Relaxed structures from a DFT study of a free-standing (011) film of 5 cation layers cut from polar orthorhombic (Pmn21) HfO2; indexed on a 3.4 × 5.1 × 3.8 Å cell, with 1 HF taken up on each face per 43 Å² cell, faces named by its polarization as cut

They can include metastable forms, forms that only their symmetry keeps from distorting, and reference structures, such as a clean host or a free molecule. Many lattices were held, and may come from another functional. Learned potentials proposed many of the starting structures, and made any amorphous part.

A film (2 F, 2 H, 20 Hf and 40 O atoms), relaxed in r2SCAN+rVV10:
64
Lattice="6.8114 0 0 3.4057 6.3776 0 0 0 31.8" pbc="T T F"
H 1.554 2.865 6.997
O 1.756 2.232 7.685
F 5.179 5.068 8.822
O 6.6 0.916 9.272
O 8.267 4.48 9.284
Hf 1.66 2.38 9.607
O 3.173 0.831 9.722
O 3.601 3.288 9.887
Hf 3.301 5.357 9.868
Hf 4.939 1.766 10.235
Hf 6.667 5.272 10.321
O 6.583 3.087 10.624
O 8.543 6.163 11.149
O 4.753 5.802 11.191
O 1.817 2.247 12.028
O 4.764 2.215 12.188
O 6.729 4.922 12.397
Hf 6.745 2.769 12.779
O 3.289 4.638 12.897
O 6.671 0.781 13.288
Hf 4.942 5.743 13.263
Hf 8.474 5.791 13.268
Hf 3.218 2.697 13.435
O 3.401 0.578 13.903
O 8.126 3.708 14.12
O 5.231 3.651 14.258
O 4.766 6.338 15.214
O 8.693 5.893 15.442
O 3.173 2.571 15.563
Hf 3.279 0.434 16.026
O 6.992 2.385 16.221
Hf 8.419 3.905 16.241
Hf 5.138 3.362 16.349
O 6.56 4.848 16.436
Hf 6.822 0.412 16.661
O 3.586 4.622 17.038
O 4.852 1.367 17.164
O 1.931 0.805 17.516
O 8.281 4.074 18.292
O 5.385 3.517 18.618
O 6.611 0.173 18.774
Hf 3.368 4.405 19.18
Hf 5.102 1.552 19.383
O 3.195 2.423 19.41
Hf 1.819 0.915 19.534
O 7.139 6.367 19.491
Hf 6.99 4.38 19.837
O 7.093 2.229 20.169
O 4.966 5.303 20.359
O 8.897 4.651 20.773
O 4.922 1.847 21.396
O 2.043 1.138 21.657
O 6.695 4.124 21.967
Hf 6.93 2.028 22.311
Hf 5.204 5.514 22.412
O 6.744 0.044 22.626
Hf 3.583 1.977 22.89
O 3.918 4.015 22.911
Hf 8.685 4.89 22.943
O 6.948 6.282 23.31
O 1.683 2.862 23.407
O 5.459 2.005 23.942
H 5.621 1.248 24.525
F 9.008 5.351 24.803

A film (2 F, 2 H, 20 Hf and 40 O atoms), relaxed in r2SCAN+rVV10:
64
Lattice="6.8114 0 0 3.4057 6.3776 0 0 0 30.9" pbc="T T F"
F 5.091 2.065 6.993
H 7.509 1.728 7.206
O 7.383 1.557 8.143
O 3.418 0.833 8.694
O 5.472 4.095 8.782
Hf 5.345 1.866 8.897
O 8.568 3.827 9.163
O 9.071 6.222 9.242
Hf 7.082 5.322 9.381
Hf 3.627 4.741 9.611
Hf 1.911 1.843 9.713
O 5.041 6.131 10.214
O 3.823 2.751 10.279
O 6.758 2.16 10.548
O 7.262 5.524 11.342
O 3.293 4.905 11.683
O 2.085 1.634 11.884
Hf 5.298 5.869 12.262
Hf 3.594 2.939 12.491
O 5.493 3.877 12.504
O 4.967 1.424 12.586
Hf 6.863 2.34 12.551
Hf 8.579 5.822 12.908
O 8.356 3.69 13.259
O 0.328 0.366 13.396
O 6.652 6.121 13.777
O 3.715 3.195 14.492
O 6.594 2.536 14.859
O 8.795 5.616 15.022
Hf 8.575 3.464 15.373
Hf 6.884 0.592 15.654
O 1.983 1.483 15.657
O 4.847 5.429 15.753
Hf 6.758 6.331 15.79
Hf 5.047 3.443 16.035
O 4.844 1.299 16.427
O 7.038 4.372 16.565
O 3.102 3.717 16.922
O 7.01 0.812 17.66
O 3.076 0.155 18.01
O 5.263 3.238 18.16
Hf 5.059 1.092 18.545
Hf 6.761 4.572 18.79
O 8.139 3.051 18.9
Hf 3.237 3.946 18.931
O 8.674 5.494 18.854
Hf 1.55 1.064 19.205
O 4.722 5.294 19.583
O 3.51 1.989 19.717
O 6.417 1.427 20.077
O 6.852 4.783 20.799
O 2.999 4.127 21.143
O 1.753 0.809 21.314
Hf 4.894 5.073 21.737
O 4.608 0.656 21.926
Hf 6.535 1.576 22.045
Hf 3.191 2.167 22.014
O 5.099 3.102 22.24
Hf 8.219 5.033 22.251
O 8.011 2.977 22.623
O 3.335 6.011 22.796
O 6.371 5.333 23.308
H 6.33 6.184 23.783
F 3.139 1.645 23.907

A film (2 F, 2 H, 20 Hf and 40 O atoms), relaxed in r2SCAN+rVV10:
64
Lattice="6.8114 0 0 3.4057 6.3776 0 0 0 31.4" pbc="T T F"
H 1.702 2.821 7.021
O 1.699 2.043 7.579
F 5.107 4.668 8.929
O 8.513 4.19 9.304
O 3.395 0.475 9.416
O 6.82 0.475 9.415
Hf 1.702 1.988 9.49
Hf 5.107 1.421 10.18
O 3.607 2.84 10.174
O 6.608 2.839 10.177
Hf 3.41 4.922 10.186
Hf 6.804 4.922 10.186
O 5.107 5.75 11.181
O 8.513 5.962 11.167
O 1.702 1.92 12.233
O 5.107 1.894 12.273
O 3.326 4.404 12.33
O 6.888 4.405 12.331
Hf 5.108 5.574 13.128
Hf 3.37 2.507 13.185
Hf 6.845 2.507 13.185
Hf 8.513 5.56 13.189
O 3.395 0.303 13.655
O 6.82 0.303 13.654
O 5.107 3.736 14.106
O 8.513 3.72 14.145
O 3.398 2.257 15.287
O 6.817 2.257 15.287
O 8.513 5.883 15.45
O 5.107 5.908 15.483
Hf 3.411 0.369 16.15
Hf 6.804 0.369 16.15
Hf 5.107 3.479 16.16
Hf 8.513 3.5 16.187
O 3.42 4.457 16.753
O 6.794 4.458 16.751
O 1.702 1.59 17.048
O 5.107 1.608 17.056
O 3.462 0.123 18.273
O 6.752 0.123 18.272
O 8.513 3.736 18.435
O 5.108 3.665 18.542
Hf 1.701 1.329 19.06
Hf 5.107 1.277 19.167
Hf 3.392 4.566 19.194
Hf 6.822 4.567 19.194
O 3.329 2.337 19.75
O 6.885 2.336 19.75
O 5.107 5.807 19.909
O 8.513 5.724 20.141
O 5.107 1.639 21.229
O 1.702 1.369 21.316
O 3.595 4.344 21.358
O 6.621 4.345 21.359
Hf 5.107 5.776 21.937
Hf 3.386 2.345 21.981
Hf 6.828 2.345 21.981
Hf 8.512 5.4 22.453
O 3.416 0.243 22.706
O 6.798 0.243 22.706
O 8.513 3.341 22.837
O 5.107 3.034 23.3
H 5.108 2.994 24.261
F 8.513 5.454 24.379

A film (2 F, 2 H, 20 Hf and 40 O atoms), relaxed in r2SCAN+rVV10:
64
Lattice="6.8114 0 0 3.4057 6.3776 0 0 0 30.6" pbc="T T F"
F 5.36 2.106 6.979
H 5.572 3.961 7.1
O 5.531 4.811 7.575
O 8.561 4.135 8.089
O 0.486 0.785 8.271
Hf 3.679 5.108 8.63
O 3.389 0.66 8.666
Hf 1.958 2.194 8.846
Hf 5.303 1.597 8.875
O 3.884 3.104 8.935
Hf 7.002 5.064 9.152
O 6.742 2.953 9.571
O 8.9 6.011 9.746
O 5.039 5.329 10.092
O 2.083 2.376 10.81
O 4.981 1.791 11.165
O 7.176 4.846 11.31
Hf 6.945 2.704 11.688
O 7.171 0.71 11.931
Hf 8.66 6.207 11.941
O 3.213 4.656 12.082
Hf 5.137 5.57 12.099
Hf 3.434 2.676 12.354
O 3.232 0.535 12.709
O 5.415 3.607 12.889
O 8.286 2.896 13.25
O 5.405 0.139 13.943
O 4.862 5.805 14.31
O 3.656 2.48 14.479
Hf 3.445 0.341 14.834
O 7.065 4.722 15.012
Hf 5.146 3.841 15.107
Hf 8.431 3.214 15.253
O 6.497 2.315 15.353
Hf 6.723 0.311 15.499
O 3.132 4.556 15.858
O 1.901 1.241 16.031
O 4.766 0.469 16.387
O 5.303 4.216 17.108
O 8.169 3.484 17.473
O 0.135 0.13 17.642
Hf 3.371 4.377 18.024
O 3.585 2.376 18.078
Hf 1.643 1.508 18.224
Hf 4.929 0.873 18.366
O 6.404 6.359 18.503
Hf 6.577 4.353 18.688
O 6.459 2.208 18.993
O 8.596 5.258 19.207
O 4.641 4.525 19.623
O 1.851 1.938 20.211
O 4.711 1.136 20.492
O 6.86 4.119 20.819
Hf 6.627 2.025 21.14
Hf 8.36 5.505 21.251
O 0.034 0.03 21.37
Hf 3.167 1.98 21.725
O 2.825 4.027 21.82
Hf 4.876 4.881 21.777
O 6.614 6.285 22.136
O 5.067 2.852 22.251
O 1.282 1.961 22.761
H 1.137 1.184 23.327
F 4.541 5.412 23.621
